trigonal InSiO$_3$ (space group P$\bar{3}$1m); r²SCAN (on a learned potential's structures, which DFT didn't relax again where its forces were small, with any size correction from that potential's own relaxations); lowest energy barrier for long-range migration of interstitial Cu: 0.257 eV